LDA run on Al2GaB3N6 in P31m, no. 157 finished: electron effective mass m* = 0.72 m_0